Relaxed structures from a DFT study of Al substituting for Si at the Σ3 (112)[1-10] symmetric tilt grain boundary in fluorite CoSi2

They can include metastable forms and reference structures, such as a clean host or a free molecule. Learned potentials proposed many of the starting structures, and made any amorphous part.

A periodic cell (AlCo66Si131), relaxed in r2SCAN with the first 27 atoms held:
198
Lattice="11.276 0 0 0 9.2068 0 0 0 24.1439" pbc="T T T"
Si 0.94 2.665 0.966
Si 4.698 2.665 0.966
Si 8.457 2.665 0.966
Co 0.94 4.941 1.145
Co 4.698 4.941 1.145
Co 8.457 4.941 1.145
Si 0.94 7.253 1.174
Si 4.698 7.253 1.174
Si 8.457 7.253 1.174
Si 0.94 2.049 22.768
Si 4.698 2.049 22.768
Si 8.457 2.049 22.768
Si 0.94 6.707 22.861
Si 4.698 6.707 22.861
Si 8.457 6.707 22.861
Co 0.94 4.336 22.952
Co 4.698 4.336 22.952
Co 8.457 4.336 22.952
Si 2.819 5.311 23.992
Si 6.578 5.311 23.992
Si 10.336 5.311 23.992
Co 2.819 7.699 24.004
Co 6.578 7.699 24.004
Co 10.336 7.699 24.004
Si 2.819 0.884 24.141
Si 6.578 0.884 24.141
Si 10.336 0.884 24.141
Co 2.819 1.851 1.999
Co 6.577 1.851 1.999
Co 10.336 1.851 1.999
Si 2.818 8.722 2.092
Si 6.577 8.722 2.092
Si 10.336 8.722 2.092
Si 2.819 4.176 2.207
Si 6.578 4.176 2.207
Si 10.337 4.176 2.207
Si 0.939 1.13 3.189
Si 4.697 1.13 3.188
Si 8.456 1.13 3.188
Co 0.939 8.052 3.245
Co 4.697 8.051 3.245
Co 8.456 8.051 3.245
Si 0.939 5.715 3.267
Si 4.698 5.715 3.267
Si 8.457 5.715 3.267
Si 2.819 2.623 4.25
Si 6.577 2.623 4.249
Si 10.336 2.623 4.25
Co 2.819 4.937 4.346
Co 6.578 4.938 4.345
Co 10.337 4.937 4.346
Si 2.818 7.248 4.345
Si 6.576 7.249 4.344
Si 10.335 7.248 4.344
Co 4.699 1.878 5.349
Co 8.457 1.878 5.349
Co 0.94 1.877 5.351
Si 0.94 4.18 5.42
Si 4.699 4.18 5.419
Si 8.457 4.18 5.419
Si 0.94 8.778 5.417
Si 4.699 8.779 5.415
Si 8.457 8.779 5.415
Si 2.82 1.109 6.439
Si 6.578 1.11 6.439
Si 10.335 1.109 6.438
Si 2.818 5.712 6.508
Si 6.577 5.713 6.506
Si 10.336 5.712 6.508
Co 2.819 8.012 6.514
Co 6.577 8.013 6.514
Co 10.336 8.012 6.513
Si 0.937 2.65 7.529
Si 4.697 2.651 7.525
Si 8.453 2.651 7.525
Co 0.94 4.955 7.602
Co 4.698 4.956 7.599
Co 8.457 4.956 7.599
Si 0.939 7.248 7.605
Si 4.698 7.25 7.604
Si 8.456 7.25 7.604
Co 2.821 1.877 8.607
Co 6.576 1.878 8.609
Co 10.33 1.876 8.607
Si 6.575 8.777 8.65
Si 2.82 4.17 8.667
Si 6.577 4.171 8.665
Si 10.335 4.169 8.667
Si 2.817 8.775 8.65
Si 10.333 8.775 8.65
Si 0.938 1.105 9.631
Si 4.697 1.106 9.642
Si 8.455 1.107 9.642
Si 0.937 5.63 9.764
Si 4.698 5.636 9.759
Si 8.453 5.636 9.758
Co 0.936 8.03 9.83
Co 4.696 8.032 9.831
Co 8.452 8.032 9.831
Si 2.816 7.159 10.692
Si 6.575 7.158 10.691
Si 10.334 7.159 10.691
Si 2.821 2.502 10.784
Si 6.576 2.502 10.781
Si 10.33 2.502 10.784
Co 2.824 4.873 10.877
Co 6.575 4.872 10.877
Co 10.326 4.873 10.877
Co 0.939 1.541 11.883
Co 4.706 1.516 11.928
Co 8.448 1.516 11.927
Si 0.938 3.898 11.906
Si 4.702 3.896 11.914
Si 8.45 3.896 11.915
Si 0.937 8.298 12.065
Si 4.691 8.331 12.06
Si 8.459 8.33 12.06
Si 2.822 6.533 13.029
Si 6.574 6.542 13.03
Si 10.325 6.534 13.028
Si 2.825 1.944 13.248
Si 10.326 1.945 13.248
Si 6.576 1.959 13.247
Co 2.824 4.255 13.211
Co 6.577 4.269 13.219
Co 10.331 4.256 13.211
Co 0.936 7.271 14.071
Co 4.698 7.357 14.062
Co 8.45 7.357 14.062
Al 0.937 0.466 14.182
Si 4.705 0.484 14.159
Si 8.445 0.484 14.158
Si 0.939 4.988 14.283
Si 4.696 5.032 14.28
Si 8.456 5.033 14.28
Co 6.575 1.161 15.323
Si 2.826 3.49 15.343
Si 6.576 3.499 15.341
Si 10.325 3.491 15.344
Si 2.81 8.081 15.256
Si 6.575 8.082 15.259
Si 10.341 8.081 15.256
Co 2.879 1.175 15.351
Co 10.271 1.175 15.351
Si 0.937 6.568 16.323
Si 4.694 6.594 16.316
Si 8.457 6.594 16.316
Si 0.938 1.94 16.413
Si 4.717 1.975 16.439
Si 8.434 1.975 16.439
Co 0.938 4.25 16.425
Co 4.702 4.284 16.425
Co 8.45 4.284 16.425
Co 2.817 7.327 17.425
Co 6.576 7.334 17.421
Co 10.335 7.327 17.425
Si 2.822 0.425 17.499
Si 6.576 0.429 17.493
Si 10.33 0.425 17.499
Si 2.814 5.025 17.494
Si 6.576 5.035 17.501
Si 10.338 5.025 17.494
Si 0.938 8.092 18.514
Si 4.696 8.098 18.517
Si 8.456 8.098 18.517
Co 0.938 1.185 18.596
Co 4.702 1.194 18.602
Co 8.449 1.194 18.602
Si 0.939 3.483 18.584
Si 4.696 3.496 18.584
Si 8.457 3.496 18.584
Si 2.818 6.553 19.6
Si 6.578 6.557 19.6
Si 10.337 6.553 19.6
Si 2.818 1.954 19.683
Si 6.576 1.96 19.69
Si 10.334 1.954 19.683
Co 2.816 4.247 19.676
Co 10.337 4.246 19.676
Co 6.577 4.251 19.677
Si 0.94 0.426 20.73
Si 4.699 0.426 20.733
Si 8.457 0.426 20.733
Si 0.939 5.033 20.739
Si 4.697 5.034 20.739
Si 8.457 5.034 20.739
Co 0.941 7.325 20.686
Co 4.699 7.325 20.686
Co 8.458 7.325 20.686
Si 2.821 8.098 21.716
Si 6.58 8.099 21.717
Si 10.338 8.098 21.716
Si 2.819 3.57 21.835
Si 6.578 3.572 21.837
Si 10.337 3.57 21.836
Co 2.819 1.172 21.911
Co 6.578 1.172 21.913
Co 10.337 1.172 21.912

A periodic cell (AlCo66Si131), relaxed in r2SCAN with the first 27 atoms held:
198
Lattice="11.276 0 0 0 9.2068 0 0 0 24.1439" pbc="T T T"
Si 0.94 2.665 0.966
Si 4.698 2.665 0.966
Si 8.457 2.665 0.966
Co 0.94 4.941 1.145
Co 4.698 4.941 1.145
Co 8.457 4.941 1.145
Si 0.94 7.253 1.174
Si 4.698 7.253 1.174
Si 8.457 7.253 1.174
Si 0.94 2.049 22.768
Si 4.698 2.049 22.768
Si 8.457 2.049 22.768
Si 0.94 6.707 22.861
Si 4.698 6.707 22.861
Si 8.457 6.707 22.861
Co 0.94 4.336 22.952
Co 4.698 4.336 22.952
Co 8.457 4.336 22.952
Si 2.819 5.311 23.992
Si 6.578 5.311 23.992
Si 10.336 5.311 23.992
Co 2.819 7.699 24.004
Co 6.578 7.699 24.004
Co 10.336 7.699 24.004
Si 2.819 0.884 24.141
Si 6.578 0.884 24.141
Si 10.336 0.884 24.141
Co 2.817 1.852 2.001
Co 6.577 1.852 2
Co 10.337 1.852 2
Si 2.818 8.724 2.092
Si 6.577 8.724 2.091
Si 10.336 8.724 2.092
Si 2.819 4.177 2.208
Si 6.578 4.178 2.206
Si 10.337 4.177 2.208
Si 0.938 1.133 3.198
Si 4.696 1.134 3.19
Si 8.457 1.134 3.191
Co 0.938 8.055 3.247
Co 4.697 8.055 3.245
Co 8.455 8.055 3.244
Si 0.939 5.718 3.267
Si 4.696 5.719 3.266
Si 8.458 5.719 3.266
Si 6.577 2.629 4.249
Si 2.816 2.626 4.253
Si 10.339 2.626 4.253
Co 2.816 4.942 4.345
Co 6.577 4.944 4.342
Co 10.338 4.941 4.345
Si 2.817 7.253 4.345
Si 6.576 7.257 4.346
Si 10.334 7.253 4.345
Co 4.696 1.889 5.349
Co 8.459 1.889 5.349
Co 0.94 1.885 5.361
Si 0.939 4.179 5.425
Si 4.697 4.191 5.416
Si 8.458 4.192 5.417
Si 0.94 8.789 5.419
Si 4.699 8.791 5.413
Si 8.457 8.791 5.412
Si 6.577 1.122 6.434
Si 2.818 1.123 6.461
Si 10.336 1.124 6.461
Si 2.816 5.724 6.507
Si 6.577 5.73 6.501
Si 10.338 5.724 6.507
Co 2.823 8.027 6.509
Co 6.577 8.026 6.516
Co 10.331 8.027 6.509
Si 4.699 2.673 7.519
Si 8.45 2.674 7.519
Si 0.936 2.635 7.568
Co 0.939 4.952 7.594
Co 4.703 4.979 7.592
Co 8.451 4.98 7.593
Si 0.939 7.251 7.582
Si 4.694 7.272 7.612
Si 8.459 7.273 7.613
Co 2.859 1.902 8.629
Co 6.575 1.899 8.595
Co 10.291 1.903 8.629
Si 6.575 8.794 8.649
Si 2.825 4.186 8.664
Si 6.577 4.187 8.66
Si 10.329 4.186 8.664
Si 2.807 8.788 8.658
Si 10.343 8.788 8.658
Si 4.71 1.118 9.634
Si 8.441 1.119 9.633
Si 4.713 5.662 9.748
Si 8.437 5.663 9.749
Al 0.937 1.093 9.794
Si 0.937 5.63 9.751
Co 0.936 7.938 9.795
Co 4.707 8.056 9.848
Co 8.441 8.057 9.849
Si 2.819 7.174 10.699
Si 6.574 7.161 10.705
Si 10.329 7.175 10.7
Si 2.844 2.526 10.824
Si 6.575 2.504 10.773
Si 10.306 2.526 10.824
Co 2.866 4.895 10.871
Co 6.574 4.869 10.882
Co 10.282 4.895 10.872
Si 0.936 4.058 11.773
Co 4.746 1.457 11.931
Co 8.407 1.457 11.931
Si 4.706 3.866 11.941
Si 8.445 3.865 11.942
Si 0.938 8.485 11.997
Co 0.938 1.751 12.128
Si 4.692 8.3 12.08
Si 8.457 8.3 12.08
Si 2.812 6.498 13.029
Si 6.574 6.527 13.039
Si 10.336 6.499 13.029
Co 2.756 4.188 13.189
Co 10.395 4.191 13.191
Co 6.575 4.263 13.228
Si 2.912 1.901 13.27
Si 6.576 1.949 13.259
Si 10.239 1.903 13.271
Co 0.936 7.39 14.018
Co 4.687 7.318 14.075
Co 8.461 7.319 14.075
Si 4.716 0.441 14.186
Si 8.435 0.441 14.187
Si 0.937 0.494 14.197
Si 4.661 4.999 14.267
Si 8.489 5 14.267
Si 0.938 5.061 14.274
Si 10.339 8.062 15.249
Co 2.836 1.133 15.342
Co 6.575 1.141 15.33
Co 10.315 1.134 15.342
Si 2.817 3.471 15.341
Si 6.575 3.482 15.345
Si 10.333 3.471 15.342
Si 6.575 8.05 15.262
Si 2.812 8.061 15.25
Si 0.937 6.585 16.3
Si 4.697 6.564 16.325
Si 8.454 6.564 16.325
Si 0.938 1.945 16.42
Si 4.703 1.945 16.434
Si 8.448 1.945 16.434
Co 0.938 4.266 16.401
Co 4.69 4.253 16.412
Co 8.461 4.254 16.412
Co 2.814 7.316 17.415
Co 6.576 7.316 17.425
Co 10.338 7.317 17.415
Si 2.82 0.413 17.505
Si 6.577 0.413 17.5
Si 10.333 0.414 17.505
Si 2.815 5.015 17.491
Si 6.575 5.012 17.487
Si 10.336 5.015 17.491
Si 0.938 8.088 18.514
Si 4.694 8.084 18.514
Si 8.457 8.084 18.514
Co 0.938 1.186 18.593
Co 4.699 1.182 18.601
Co 8.453 1.182 18.601
Si 0.939 3.487 18.572
Si 4.697 3.486 18.579
Si 8.456 3.485 18.579
Si 2.819 6.548 19.597
Si 6.578 6.544 19.601
Si 10.337 6.548 19.597
Si 6.576 1.949 19.687
Si 2.818 1.951 19.683
Si 10.334 1.951 19.683
Co 2.816 4.243 19.672
Co 6.577 4.239 19.673
Co 10.337 4.243 19.672
Si 0.941 0.423 20.73
Si 4.699 0.421 20.734
Si 8.458 0.421 20.734
Si 0.939 5.029 20.737
Si 4.697 5.027 20.736
Si 8.457 5.027 20.736
Co 0.941 7.321 20.683
Co 4.699 7.319 20.685
Co 8.459 7.319 20.685
Si 2.82 8.095 21.715
Si 6.579 8.094 21.715
Si 10.338 8.095 21.715
Si 2.819 3.569 21.834
Si 6.578 3.568 21.835
Si 10.337 3.569 21.834
Co 2.819 1.17 21.911
Co 6.578 1.168 21.914
Co 10.337 1.169 21.911

A periodic cell (AlCo66Si131), relaxed in r2SCAN with the first 27 atoms held:
198
Lattice="11.276 0 0 0 9.2068 0 0 0 24.1439" pbc="T T T"
Si 0.94 2.665 0.966
Si 4.698 2.665 0.966
Si 8.457 2.665 0.966
Co 0.94 4.941 1.145
Co 4.698 4.941 1.145
Co 8.457 4.941 1.145
Si 0.94 7.253 1.174
Si 4.698 7.253 1.174
Si 8.457 7.253 1.174
Si 0.94 2.049 22.768
Si 4.698 2.049 22.768
Si 8.457 2.049 22.768
Si 0.94 6.707 22.861
Si 4.698 6.707 22.861
Si 8.457 6.707 22.861
Co 0.94 4.336 22.952
Co 4.698 4.336 22.952
Co 8.457 4.336 22.952
Si 2.819 5.311 23.992
Si 6.578 5.311 23.992
Si 10.336 5.311 23.992
Co 2.819 7.699 24.004
Co 6.578 7.699 24.004
Co 10.336 7.699 24.004
Si 2.819 0.884 24.141
Si 6.578 0.884 24.141
Si 10.336 0.884 24.141
Co 2.819 1.853 2
Co 6.577 1.851 1.999
Co 10.336 1.853 2
Si 2.818 8.724 2.093
Si 6.577 8.723 2.093
Si 10.336 8.723 2.093
Si 2.819 4.178 2.208
Si 6.578 4.176 2.204
Si 10.337 4.178 2.208
Si 0.939 1.134 3.192
Si 4.697 1.132 3.189
Si 8.456 1.132 3.189
Co 0.939 8.055 3.247
Co 4.696 8.053 3.247
Co 8.457 8.053 3.247
Si 0.94 5.718 3.267
Si 4.696 5.718 3.266
Si 8.459 5.718 3.266
Si 6.577 2.626 4.248
Si 2.818 2.627 4.25
Si 10.336 2.627 4.25
Co 2.817 4.942 4.347
Co 6.578 4.941 4.34
Co 10.338 4.942 4.347
Si 6.576 7.253 4.344
Si 2.816 7.254 4.351
Si 10.336 7.254 4.35
Co 4.699 1.882 5.349
Co 8.457 1.882 5.349
Co 0.94 1.887 5.353
Si 0.94 4.192 5.428
Si 4.699 4.185 5.415
Si 8.457 4.184 5.415
Si 0.94 8.786 5.419
Si 4.696 8.783 5.417
Si 8.46 8.783 5.417
Si 2.82 1.116 6.439
Si 6.578 1.117 6.442
Si 10.335 1.116 6.439
Si 2.817 5.719 6.51
Si 6.577 5.723 6.497
Si 10.337 5.719 6.51
Co 2.815 8.02 6.523
Co 6.577 8.021 6.514
Co 10.341 8.02 6.523
Si 0.937 2.667 7.527
Si 4.701 2.66 7.523
Si 8.449 2.66 7.523
Co 0.939 4.972 7.615
Co 4.705 4.966 7.59
Co 8.45 4.966 7.59
Si 0.939 7.262 7.631
Si 4.698 7.259 7.606
Si 8.457 7.259 7.606
Co 2.824 1.89 8.603
Co 6.576 1.884 8.616
Co 10.327 1.89 8.603
Si 6.575 8.784 8.65
Si 2.828 4.184 8.663
Si 6.577 4.177 8.662
Si 10.327 4.183 8.663
Si 2.818 8.786 8.658
Si 10.332 8.786 8.658
Si 0.938 1.135 9.609
Si 4.695 1.112 9.644
Si 8.457 1.112 9.645
Si 4.711 5.648 9.747
Si 8.439 5.648 9.747
Si 0.937 5.632 9.79
Co 4.698 8.041 9.834
Co 8.45 8.041 9.834
Co 0.936 8.068 9.873
Si 2.824 7.157 10.694
Si 6.575 7.166 10.699
Si 10.325 7.156 10.694
Si 2.835 2.501 10.79
Si 6.576 2.498 10.788
Si 10.316 2.501 10.79
Co 2.87 4.884 10.865
Co 6.575 4.875 10.879
Co 10.279 4.883 10.866
Co 0.94 1.349 11.899
Co 4.693 1.511 11.935
Co 8.461 1.511 11.935
Al 0.938 3.858 11.924
Si 4.717 3.894 11.911
Si 8.434 3.894 11.91
Si 0.937 8.247 12.104
Si 4.689 8.329 12.066
Si 8.461 8.329 12.066
Si 2.816 6.507 13.033
Si 6.574 6.542 13.037
Si 10.332 6.507 13.033
Si 2.777 1.934 13.225
Si 10.376 1.934 13.225
Si 6.576 1.956 13.244
Co 2.879 4.246 13.234
Co 10.273 4.245 13.234
Co 6.577 4.27 13.228
Co 0.936 7.311 14.096
Co 4.694 7.357 14.071
Co 8.454 7.357 14.071
Si 0.938 0.44 14.172
Si 4.694 0.485 14.161
Si 8.457 0.485 14.161
Si 0.938 4.988 14.273
Si 4.712 5.035 14.295
Si 8.44 5.035 14.295
Co 2.812 1.143 15.312
Co 10.34 1.143 15.312
Co 6.575 1.152 15.318
Si 2.822 3.475 15.347
Si 6.576 3.484 15.347
Si 10.329 3.475 15.347
Si 2.814 8.062 15.264
Si 6.575 8.076 15.262
Si 10.336 8.063 15.264
Si 0.938 6.558 16.33
Si 4.696 6.579 16.326
Si 8.455 6.579 16.326
Si 0.938 1.94 16.418
Si 4.693 1.949 16.418
Si 8.459 1.949 16.417
Co 0.938 4.245 16.421
Co 4.699 4.263 16.428
Co 8.452 4.263 16.428
Co 2.817 7.317 17.426
Co 6.576 7.323 17.424
Co 10.335 7.317 17.426
Si 2.817 0.415 17.485
Si 6.577 0.421 17.487
Si 10.336 0.415 17.485
Si 2.815 5.014 17.495
Si 6.576 5.022 17.5
Si 10.337 5.015 17.495
Si 0.938 8.086 18.515
Si 4.696 8.089 18.515
Si 8.456 8.089 18.515
Co 0.938 1.181 18.591
Co 4.695 1.184 18.589
Co 8.457 1.184 18.589
Si 0.939 3.482 18.584
Si 4.697 3.484 18.586
Si 8.456 3.484 18.586
Si 2.818 6.546 19.602
Si 6.578 6.549 19.602
Si 10.337 6.546 19.603
Si 2.816 1.948 19.68
Si 6.576 1.949 19.679
Si 10.336 1.948 19.68
Co 2.818 4.24 19.676
Co 6.577 4.242 19.677
Co 10.336 4.24 19.676
Si 0.94 0.423 20.729
Si 4.699 0.424 20.728
Si 8.458 0.424 20.728
Si 0.939 5.028 20.738
Si 4.697 5.029 20.739
Si 8.457 5.029 20.739
Co 0.941 7.321 20.687
Co 4.699 7.322 20.686
Co 8.459 7.322 20.686
Si 2.821 8.097 21.716
Si 6.58 8.097 21.716
Si 10.338 8.097 21.716
Si 2.819 3.568 21.836
Si 6.578 3.569 21.837
Si 10.337 3.568 21.837
Co 2.819 1.17 21.91
Co 6.578 1.171 21.91
Co 10.337 1.17 21.911

A slab (AlCo66Si131), relaxed in r2SCAN with the first 27 atoms held:
198
Lattice="11.276 0 0 0 9.2068 0 0 0 36.63" pbc="T T F"
Si 0.942 2.056 15.955
Si 4.701 2.056 15.955
Si 8.459 2.056 15.955
Co 0.942 4.343 16.138
Co 4.701 4.343 16.138
Co 8.459 4.343 16.138
Si 0.942 6.712 16.061
Si 4.701 6.712 16.061
Si 8.459 6.712 16.061
Si 2.821 5.323 17.182
Si 6.58 5.323 17.182
Si 10.339 5.323 17.182
Co 2.821 7.716 17.198
Co 6.58 7.716 17.198
Co 10.339 7.716 17.198
Si 2.821 0.9 17.333
Si 6.58 0.9 17.333
Si 10.339 0.9 17.333
Si 0.942 2.677 18.299
Si 4.701 2.677 18.299
Si 8.459 2.677 18.299
Co 0.942 4.953 18.475
Co 4.701 4.953 18.475
Co 8.459 4.953 18.475
Si 0.942 7.269 18.515
Si 4.701 7.269 18.515
Si 8.459 7.269 18.515
Co 2.831 4.141 6.497
Co 6.589 4.141 6.497
Co 10.348 4.141 6.497
Si 2.828 6.376 6.549
Si 6.587 6.376 6.549
Si 10.345 6.376 6.549
Si 0.951 4.949 7.436
Si 4.709 4.949 7.436
Si 8.468 4.949 7.436
Co 0.949 7.262 7.412
Co 4.707 7.262 7.412
Co 8.466 7.262 7.412
Si 0.946 0.348 7.507
Si 4.704 0.348 7.507
Si 8.463 0.348 7.507
Co 2.826 1.196 8.455
Co 6.584 1.196 8.454
Co 10.343 1.196 8.454
Si 2.828 8.095 8.473
Si 6.587 8.095 8.473
Si 10.345 8.095 8.473
Si 2.823 3.446 8.588
Si 6.582 3.446 8.588
Si 10.34 3.446 8.588
Si 0.947 1.936 9.59
Si 4.705 1.936 9.59
Si 8.464 1.936 9.59
Co 0.945 4.244 9.637
Co 4.704 4.244 9.637
Co 8.463 4.244 9.637
Si 0.945 6.536 9.575
Si 4.704 6.536 9.575
Si 8.462 6.536 9.575
Si 2.824 0.433 10.634
Si 6.583 0.434 10.634
Si 10.341 0.433 10.634
Co 2.825 7.327 10.638
Co 6.583 7.327 10.638
Co 10.342 7.327 10.638
Si 2.825 5.025 10.681
Si 6.584 5.025 10.681
Si 10.343 5.025 10.681
Si 0.946 8.099 11.716
Si 4.704 8.099 11.716
Si 8.463 8.099 11.716
Co 0.945 1.18 11.765
Co 4.703 1.18 11.765
Co 8.462 1.18 11.765
Si 0.942 3.475 11.793
Si 4.7 3.475 11.793
Si 8.459 3.475 11.793
Si 2.82 6.552 12.812
Si 6.579 6.552 12.812
Si 10.338 6.552 12.812
Si 2.824 1.944 12.858
Si 6.582 1.944 12.858
Si 10.341 1.944 12.858
Co 2.822 4.245 12.864
Co 6.58 4.245 12.864
Co 10.339 4.245 12.864
Si 0.942 0.433 13.914
Si 4.7 0.433 13.914
Si 8.459 0.433 13.914
Si 0.943 5.035 13.927
Si 4.702 5.035 13.927
Si 8.46 5.035 13.927
Co 0.942 7.329 13.887
Co 4.7 7.329 13.887
Co 8.459 7.329 13.887
Si 2.822 8.107 14.909
Si 6.581 8.108 14.909
Si 10.339 8.107 14.909
Si 2.821 3.574 15.026
Si 6.58 3.574 15.026
Si 10.338 3.574 15.026
Co 2.821 1.181 15.097
Co 6.58 1.181 15.096
Co 10.339 1.181 15.097
Co 2.821 1.869 19.336
Co 6.58 1.869 19.337
Co 10.339 1.869 19.336
Si 2.821 8.74 19.431
Si 6.58 8.741 19.431
Si 10.339 8.741 19.431
Si 2.821 4.192 19.542
Si 6.58 4.193 19.543
Si 10.338 4.192 19.542
Si 0.942 1.147 20.527
Si 4.7 1.147 20.529
Si 8.46 1.147 20.529
Si 0.943 5.732 20.594
Si 4.701 5.733 20.593
Si 8.46 5.733 20.593
Co 0.942 8.069 20.588
Co 4.7 8.069 20.587
Co 8.46 8.07 20.587
Si 2.821 2.644 21.592
Si 6.581 2.644 21.593
Si 10.341 2.644 21.592
Co 2.821 4.963 21.675
Co 6.579 4.963 21.677
Co 10.338 4.963 21.675
Si 2.821 7.268 21.683
Si 6.58 7.269 21.679
Si 10.338 7.269 21.683
Co 0.943 1.897 22.688
Co 4.699 1.9 22.688
Co 8.462 1.901 22.688
Si 0.941 4.191 22.745
Si 4.698 4.193 22.746
Si 8.459 4.194 22.746
Si 0.943 8.806 22.759
Si 4.7 8.808 22.757
Si 8.463 8.809 22.757
Si 2.82 1.139 23.802
Si 6.58 1.143 23.796
Si 10.339 1.14 23.803
Si 2.823 5.731 23.841
Si 6.583 5.735 23.843
Si 10.343 5.732 23.842
Co 2.82 8.042 23.847
Co 6.581 8.044 23.841
Co 10.341 8.042 23.848
Si 0.945 2.649 24.884
Si 4.699 2.656 24.879
Si 8.467 2.656 24.879
Co 0.945 4.945 24.911
Co 4.702 4.952 24.912
Co 8.464 4.952 24.912
Si 0.943 7.252 24.919
Si 4.701 7.255 24.911
Si 8.46 7.255 24.912
Co 2.821 1.883 25.984
Co 6.583 1.894 25.974
Co 10.344 1.883 25.985
Si 2.824 4.19 26.002
Si 6.582 4.202 26.005
Si 10.341 4.19 26.002
Si 2.813 8.787 26.02
Si 6.582 8.797 26.007
Si 10.351 8.787 26.021
Si 0.943 1.124 27.093
Si 4.705 1.139 27.057
Si 8.458 1.14 27.058
Si 0.947 5.694 27.06
Si 4.703 5.721 27.059
Si 8.466 5.722 27.059
Co 0.943 7.991 27.106
Co 4.707 8.023 27.092
Co 8.454 8.023 27.094
Si 2.817 2.668 28.145
Si 6.585 2.687 28.134
Si 10.352 2.668 28.146
Co 2.832 4.968 28.174
Co 6.585 5 28.181
Co 10.337 4.968 28.174
Si 2.829 7.206 28.161
Si 6.579 7.241 28.19
Si 10.332 7.208 28.162
Si 0.946 4.141 29.142
Si 4.712 4.137 29.133
Si 8.457 4.138 29.133
Si 4.663 8.847 29.149
Si 8.511 8.849 29.15
Co 4.716 1.876 29.246
Co 8.454 1.876 29.248
Co 0.947 1.885 29.297
Al 0.946 8.789 29.267
Si 6.585 1.07 30.098
Si 2.85 1.193 30.175
Si 10.322 1.198 30.178
